{"formula": "monoclinic ScBiCa₂O₆", "sg": "P2₁/c", "xc": "DFT-r2SCAN", "crystallographic density D_x [g/cm³]": 5.56, "decomposition energy (negative if stable) [meV/atom]": -25, "E_coh [eV atom⁻¹]": 5.44}
{"formula": "BeAs2O6", "sg": "C2/c", "xc": "r2SCAN+rVV10", "crystallographic density D_x [g/cm³]": 3.65, "decomposition energy (negative if stable) [meV/atom]": 43, "E_coh [eV atom⁻¹]": 4.61}
{"formula": "monoclinic ThTi₂O₆ (thorium titanate)", "sg": "C2/m", "xc": "r2SCAN+rVV10", "crystallographic density D_x [g/cm³]": 6.12, "decomposition energy (negative if stable) [meV/atom]": 10, "E_coh [eV atom⁻¹]": 7.36, "measured": "density = 6.08 g/cm³ (β, brannerite, single crystal, from lattice constants, X-ray)"}
{"formula": "cubic RuCoTa₂", "sg": "Fm-3m", "xc": "DFT-r2SCAN", "crystallographic density D_x [g/cm³]": 14.25, "decomposition energy (negative if stable) [meV/atom]": 83, "E_coh [eV atom⁻¹]": 6.97, "density of states at the Fermi energy [per eV per atom]": 0.66}
{"formula": "trigonal BSCl", "sg": "P-3m1", "xc": "r2SCAN+D4", "crystallographic density D_x [g/cm³]": 2.59, "decomposition energy (negative if stable) [meV/atom]": 60}
{"formula": "tetragonal BeZnO₂", "sg": "P4₁2₁2", "xc": "DFT-r2SCAN", "crystallographic density D_x [g/cm³]": 4.73, "decomposition energy (negative if stable) [meV/atom]": 56, "E_coh [eV atom⁻¹]": 4.96}
{"formula": "monoclinic Y₅Te₄Se₄", "sg": "P2/m", "xc": "r2SCAN+rVV10", "crystallographic density D_x [g/cm³]": 5.13, "decomposition energy (negative if stable) [meV/atom]": 127, "E_coh [eV atom⁻¹]": 5.03, "density of states at the Fermi energy [per eV per atom]": 0.37}
{"formula": "trigonal LiMg₂O₂H₂F₃", "sg": "P3m1", "xc": "r2SCAN+rVV10", "crystallographic density D_x [g/cm³]": 2.45, "decomposition energy (negative if stable) [meV/atom]": 103, "E_coh [eV atom⁻¹]": 4.49}
{"formula": "tetragonal MgBiSbO₆", "sg": "P4₂nm", "xc": "DFT-r2SCAN", "crystallographic density D_x [g/cm³]": 6.96, "decomposition energy (negative if stable) [meV/atom]": 13, "E_coh [eV atom⁻¹]": 4.29}
{"formula": "LiMg4InO6", "sg": "P4/nmm", "xc": "r2SCAN+rVV10", "crystallographic density D_x [g/cm³]": 4.51, "decomposition energy (negative if stable) [meV/atom]": 25, "E_coh [eV atom⁻¹]": 5.04}
{"formula": "CrRuB8", "sg": "P21212", "xc": "DFT-r2SCAN", "crystallographic density D_x [g/cm³]": 5.10, "decomposition energy (negative if stable) [meV/atom]": 70, "E_coh [eV atom⁻¹]": 6.09, "density of states at the Fermi energy [per eV per atom]": 0.13}
{"formula": "tetragonal Zr₂N₂Te", "sg": "P4₂/nmc", "xc": "DFT-r2SCAN", "crystallographic density D_x [g/cm³]": 5.71, "decomposition energy (negative if stable) [meV/atom]": -60, "E_coh [eV atom⁻¹]": 6.29}
{"formula": "cubic Ga₂Os₃Sb₅", "sg": "I-43m", "xc": "r2SCAN+rVV10", "crystallographic density D_x [g/cm³]": 11.24, "decomposition energy (negative if stable) [meV/atom]": 60, "E_coh [eV atom⁻¹]": 4.64}
{"formula": "PtZn2Al4", "sg": "Cmcm", "xc": "DFT-r2SCAN", "crystallographic density D_x [g/cm³]": 6.63, "decomposition energy (negative if stable) [meV/atom]": 106, "E_coh [eV atom⁻¹]": 3.62, "density of states at the Fermi energy [per eV per atom]": 0.25}
{"formula": "hexagonal Sc₁₂CsTe₁₅", "sg": "P-62m", "xc": "r2SCAN+rVV10", "crystallographic density D_x [g/cm³]": 4.93, "decomposition energy (negative if stable) [meV/atom]": 33, "E_coh [eV atom⁻¹]": 4.59, "density of states at the Fermi energy [per eV per atom]": 0.31}
{"formula": "tetragonal Ba₅Sr₂O₉", "sg": "I4/mmm", "xc": "DFT-r2SCAN", "crystallographic density D_x [g/cm³]": 5.60, "decomposition energy (negative if stable) [meV/atom]": 36, "E_coh [eV atom⁻¹]": 4.98}